Compound	Space group	System	Theory	Remark	Result
Al4MgN8Zn5	C2, no. 5	-	PBE+D3	doubtful: it includes the strain energy of another functional's geometry	mixing energy relative to Mg3Al2N4 and Zn3Al2N4 in the C2/c structure 18.97 meV atom⁻¹
alpha-AlLiO2 (11-20) surface	-	7.0 Å slab	rigid-ion Morse (force field)	-	specific surface energy 2.67 J/m²